DFT results

amorphous InGaZnO4 (cooled at 270 K/ps), In atom (bonded to 6 O; to 5 O without the defect; 2.74 Å from the defect) at interstitial H (charge +1; as a hydroxyl; nearest metals In at 2.7 Å, Zn at 2.8 Å, In at 2.8 Å, In at 3.1 Å and In at 3.1 Å) / r²SCAN (remark: such values missed their lab check, which had only other elements; a learned potential made the glass; includes a lasting rearrangement of the glass) / quadrupole coupling C_Q of ¹¹⁵In: 247 MHz / field-gradient asymmetry η: 0.80